Calculated properties

## Pt2Co3Fe (space group P2/m)
PET-OMat-S (machine-learned potential) results
G_H: 86.75 GPa
E_VRH: 212.1 GPa
ν_VRH: 0.222
polycrystalline P-wave velocity: 4.243 km/s
v_t (polycrystal): 2.536 km/s
Debye temperature from elastic constants: 357.4 K